Calculated properties

* MnFe$_3$O$_5$ in Cmcm, absolute temperature 300 K: r2SCAN+U lattice thermal conductivity within one 100 nm grain (a) 6.0 W/(m K), lattice thermal conductivity within one 100 nm grain (b) 3.3 W/(m K), lattice thermal conductivity within one 100 nm grain (c) 3.0 W/(m K)
* BaMnO$_2$Br in Cmcm, absolute temperature 600 K: r2SCAN+U lattice thermal conductivity within one 100 nm grain (a) 1.6 W/(m K), lattice thermal conductivity within one 100 nm grain (b) 0.58 W/(m K), lattice thermal conductivity within one 100 nm grain (c) 4.3 W/(m K)
* ZnInGaS$_4$ in I$\bar{4}$, absolute temperature 600 K: DFT-r2SCAN lattice thermal conductivity within one 100 nm grain (a) 2.4 W/(m K), lattice thermal conductivity within one 100 nm grain (b) 2.4 W/(m K), lattice thermal conductivity within one 100 nm grain (c) 3.2 W/(m K)
* MgNiSiO4 in Pnma, at 600 K: r2SCAN+U lattice thermal conductivity within one 100 nm grain (a) 3.1 W/(m K), lattice thermal conductivity within one 100 nm grain (b) 4.5 W/(m K), lattice thermal conductivity within one 100 nm grain (c) 4.9 W/(m K)
* calcium chromate(VI) in I4$_1$/amd, absolute temperature 300 K: DFT-r2SCAN lattice thermal conductivity within one 100 nm grain (a) 3.7 W/(m K), lattice thermal conductivity within one 100 nm grain (b) 3.7 W/(m K), lattice thermal conductivity within one 100 nm grain (c) 5.0 W/(m K)
* Y$_3$WO$_6$(BO$_3$) in P6$_3$, absolute temperature 600 K: DFT-r2SCAN lattice thermal conductivity within one 100 nm grain (a) 1.4 W/(m K), lattice thermal conductivity within one 100 nm grain (b) 1.4 W/(m K), lattice thermal conductivity within one 100 nm grain (c) 1.8 W/(m K)
* gallium orthotantalate in Pnc2, absolute temperature 600 K: DFT-r2SCAN lattice thermal conductivity within one 100 nm grain (a) 3.3 W/(m K), lattice thermal conductivity within one 100 nm grain (b) 3.1 W/(m K), lattice thermal conductivity within one 100 nm grain (c) 2.3 W/(m K)
* aluminium monoxycarbide in I$\bar{4}$2d, absolute temperature 600 K: DFT-r2SCAN lattice thermal conductivity within one 100 nm grain (a) 14 W/(m K), lattice thermal conductivity within one 100 nm grain (b) 14 W/(m K), lattice thermal conductivity within one 100 nm grain (c) 16 W/(m K)